Zr6CSb (space group R-3) by MS-B86bl → theoretical bandgap 0.0 eV
V3Co2Al (space group Fd-3m) by DFT-PBE → net magnetic moment μ 0.2 μB per atom
C3H7NO2Te (space group P212121) by r2SCAN+D3(BJ) → ΔH_f -0.4 eV atom⁻¹
TaCoNi (space group Cmcm) by SCAN+rVV10 → DOS near E_F (about ±0.2 eV) 0.691 states/eV per atom
Co4Cu3 (space group I4/mmm) by DFT-r2SCAN → S-wave velocity of the polycrystalline material 2.921 km/s, Θ_D (elastic) 435.2 K
Ta2CoAl3 (space group R-3m) by EAM (force field) (remark: doubtful: it relaxed to a cell whose proportions differ from the given one's by over 8%; without LO-TO splitting) → highest phonon wavenumber at q = 0 (without LO–TO splitting) 453 cm-1
CrMn2Pt (space group Fm-3m) by vdW-DF-C09 (remark: doubtful) → DOS near E_F (about ±0.2 eV) 0.976 states/eV per atom, ⟨v_F⟩ 3.411 10⁵ m/s, spin polarization near E_F -21.88 %, highest spin magnetic moment among all atomic sites 3.755 μB
ScTiNO2 (space group Imma) by SCAN → ΔH_f -2.8 eV atom⁻¹
Ti3V2Mn3 (space group Immm) by SOGGA → DOS near E_F (about ±0.2 eV) 0.939 states/eV per atom
In4GaAsSb4 (space group Imm2), (001) in-plane biaxial strain of +1.6%, no out-of-plane cell relaxation by SOGGA → mean in-plane normal stress in the tension-positive convention 1.564 GPa
Mg2Ta3O8 (space group C2/m) by DFT-r2SCAN → cell volume per atom 12 A^3/atom
Ba4CaO5 (space group I4/m) by rSCAN → m_h* (harmonic average over directions) 0.967 m0
1T-SnSe2 (space group P-3m1) by DFT (LDA) → m_h* (harmonic average over directions) 0.417 m0
LuInO3 (space group R3c), on the lattice of LuBiO3 by DFT-r2SCAN → B_0 75 GPa
CsKO8BrCl (space group R3m) by SCAN → median energy of optical transitions 12.11 eV
Ru4Fe2NiAl7 (space group C2/m) by HISS → net magnetic moment μ 0.3 μB per atom
CrTiSiC3 (space group P3m1) by PBEsol+SOC → net magnetic moment μ 0.3 μB per atom
Mg5Sc3 (space group I4/mmm) by BLYP → DOS near E_F (about ±0.2 eV) 0.955 states/eV per atom
Ni3Al2 (space group P4/mbm), at 6 GPa by revTPSS → theoretical bandgap 0.0 eV
Li4IrAuIn2 (space group P-6m2), at the lattice parameters of Mg4IrAuIn2 by DFT-HSE06 → theoretical bandgap 0.0 eV
Sr2Ca2Sb2Te (space group I4/mmm) by DFT-HSE06 → CBM effective mass 0.12 m0
Er2CCl2 (space group P-3m1) by r2SCAN+D3(BJ) → highest spin magnetic moment among all atomic sites 2.805 μB
Rh7Co (space group I4/mmm) by WC → DOS near E_F (about ±0.4 eV) 1.361 states/eV per atom, highest spin magnetic moment among all atomic sites 1.724 μB
RuPd3Co2 (space group P3m1) by PET-OMat-S (machine-learned potential) → lowest zone-center optical phonon frequency (negative if imaginary) 51.96 cm-1